Calculated properties

- inverse Heusler AlFeMn2 in F-43m, #216, lattice parameters set to Mn2FeGa values: DFT (r2SCAN) magnetic moment 1.86 Bohr magnetons per atom
- MoFr2OI5 in I4mm, #107, uniaxial strain ∥ [110]: -1.5%: r2SCANh (remark: not the ground state) magnetic moment 0.11 Bohr magnetons per atom
- InMn2CuTe4 in I-42m, #121: PBEsol+U magnetic moment 0.00 Bohr magnetons per atom
- AlRuLa2O6 in R-3, #148: DFT (LDA) magnetic moment 0.10 Bohr magnetons per atom
- Ca2MnO3 in P-3m1: hybrid DFT (HSE06) magnetic moment 0.83 Bohr magnetons per atom
- Ni2CuZn in C2/m, on the lattice of Ir2CuZn: PBEsol+SOC magnetic moment 0.06 Bohr magnetons per atom
- infinite-layer NiLaO2, -0.8% isotropic strain within the (001) plane: hybrid DFT (HSE06) magnetic moment 0.24 Bohr magnetons per atom
- paramontroseite VO2 in Pnma, +1.8% shear strain between [001] and [100]: DFT (PBEsol) magnetic moment 0.33 Bohr magnetons per atom
- CrK2OCl5 in Cm, #8: SCAN magnetic moment 0.11 Bohr magnetons per atom
- Co5Nb in Cmmm, #65: DFT (PBEsol) magnetic moment 0.78 Bohr magnetons per atom
- Ag8CuCo in Cmmm, #65, lattice parameters set to CoCuPt8 values: HSEsol magnetic moment 0.19 Bohr magnetons per atom
- WRuCoNi in Pmmm, +2% biaxial strain in the (001) plane: DFT (r2SCAN) magnetic moment 0.32 Bohr magnetons per atom